DFT (r2SCAN) gives cubic calcium nitride fluoride (space group Fd-3m, no. 227) a mean atomic volume of 15.3 Å³/atom. DFT (r2SCAN) predicts that CaFeO3 (space group Pnma) has a ρ_calc of 4.54 g/cm^3, an E_hull (compound itself excluded from the hull) of -30 meV/atom and a cohesive energy of the solid of 5.33 eV per atom. DFT (r2SCAN) predicts that rhombohedral Ba2MnReO6 (space group R-3m, no. 166) has a ρ_calc of 7.33 g/cm^3, an E_hull (compound itself excluded from the hull) of 32 meV/atom, a cohesive energy of the solid of 5.67 eV per atom and a N(E_F) of 0.27 per eV per atom. G0W0@r2SCAN gives cubic sodium chlorate (start: r²SCAN) a minimum direct gap from r²SCAN-based G₀W₀ of 9.71 eV and a G₀W₀/r²SCAN gap difference E_g(direct) − E_g(fundamental) of 0.00 eV. rev-vdW-DF2 gives orthorhombic ThBC (space group Cmcm, no. 63) a mean atomic volume of 14.5 Å³/atom. r2SCAN+U gives triclinic LiCo2MnO4 (space group P-1, no. 2) a formation enthalpy of -1.66 eV per atom. DFT-PBE gives hexagonal La5Tl3I (space group P63/mcm, no. 193) a mean atomic volume of 33.5 Å³/atom. DFT (r2SCAN) predicts that orthorhombic YMgB8 (space group Cmmm, no. 65) has a formation enthalpy of -0.35 eV per atom. DFT (r2SCAN) predicts that Ba2CoNbO6 (space group Fm-3m) has a mean atomic volume of 12.6 Å³/atom. DFT (r2SCAN) predicts that Y3Ni2RhGa3 (space group P-62m) (no spin) has a bulk elastic modulus of 105 GPa. Experiment gives Na2O (Fm-3m) a density of 2.395 g/cm³ and a cohesive energy of 210.8 kcal/mol (atomization energy per formula unit). DFT (r2SCAN) predicts that Na2O (space group P4/nmm) has a ρ_calc of 2.52 g/cm^3 and a cohesive energy of the solid of 2.91 eV per atom. DFT (r2SCAN) gives monoclinic LiGaGe2N4 (space group P21, no. 4) a total magnetic moment per atom of 0.00 Bohr magnetons per atom. r2SCAN+rVV10 predicts that Na2NiTe2 (space group C2/m) has a formation enthalpy of -0.64 eV per atom. DFT (r2SCAN) predicts that CsCr3O8 (space group C2/m) has a calculated energy band gap of 1.50 eV. hybrid DFT (HSE06) predicts that monoclinic ordered Bi2Te0.5Se2.5 (space group Pm, no. 6) has a calculated lowest direct bandgap of 0.63 eV. Experimentally, AgF2 (Pbca) has a formation enthalpy of -360 kJ/mol (298 K). DFT (r2SCAN) predicts that AgF2 (space group C2) has a formation enthalpy of -1.27 eV per atom.